Simulation summary

Calculations on HgNpCl3 (P-1) with r2SCAN+rVV10 yield an energy separation to the next valence band of the same spin of 0.00 eV.
Calculations on wurtzite CoO with r2SCAN+U yield an energy separation to the next valence band of the same spin of 0.07 eV.
Calculations on NaPdUS3 (Cmcm) with DFT (r2SCAN) yield an energy separation to the next valence band of the same spin of 0.00 eV.
Calculations on TlNiTeO6 (P42nm) with r2SCAN+U yield an energy separation to the next valence band of the same spin of 0.04 eV.
With r2SCAN+U, we obtain for Sr2FeWO6 (P-1) an energy separation to the next valence band of the same spin of 0.02 eV.
Calculations on NpOCl4 (I4/m) with r2SCAN+rVV10 yield an energy separation to the next valence band of the same spin of 0.05 eV.
With DFT (r2SCAN), we obtain for Ac3Cu2GaO9 (P-3m1) an energy separation to the next valence band of the same spin of 0.71 eV.
Calculations on Ba2ScWO6 (R-3m) with r2SCAN+U yield an energy separation to the next valence band of the same spin of 2.44 eV.